{"compound": "β-Ga2O3", "space_group": "C2/m", "system": "C on O's site next to a vacancy of O, charge -1, spin 1/2, on the O site with 3 Ga at a mean 1.91 Å and the O site with 4 Ga at a mean 2.01 Å, about Cs symmetry, nucleus: O with 3 Ga at 1.84 to 1.94 Å, 3.27 Å from the atom with the most spin, mean of 2 alike", "method": "HSE06", "remark": "this charge is never the stable one", "atomic p spin population ρ_p (PAW sphere) [electrons]": 0.009}
{"compound": "ordered Hf₀.₅Zr₀.₅O₂", "space_group": "Pc, No. 7", "system": "Sc incorporated on the Hf sublattice adjacent to Al incorporated on the Zr sublattice, polar orthorhombic phase, Hf and Zr in alternate (001) planes, charge -1, spin 1/2, about C1 symmetry, nucleus: O with 1 Al at 1.94 Å, 1 Sc at 2.41 Å and 1 Zr at 2.41 Å, with the most spin", "method": "HSE06", "remark": "this charge is never the stable one", "atomic p spin population ρ_p (PAW sphere) [electrons]": 0.690}
{"compound": "monoclinic hafnium(IV) oxide", "space_group": "P2₁/c, No. 14", "system": "Cu at an interstitial site adjacent to C incorporated on the O sublattice, charge 0, spin 1/2, on the O site with 4 Hf at a mean 2.20 Å, about C1 symmetry, nucleus: O with 3 Hf at 2.04 to 2.14 Å, 2.65 Å from the atom with the most spin", "method": "HSE06", "atomic p spin population ρ_p (PAW sphere) [electrons]": 0.023}
{"compound": "rock-salt magnesium monoxide", "system": "Na incorporated on the Mg sublattice adjacent to N incorporated on the O sublattice, charge +3, spin 1/2, about C1 symmetry, nucleus: O with 5 Mg at 2.02 to 2.14 Å and 1 Na at 2.27 Å, 2.47 Å from the atom with the most spin", "method": "HSE06", "atomic p spin population ρ_p (PAW sphere) [electrons]": 0.058}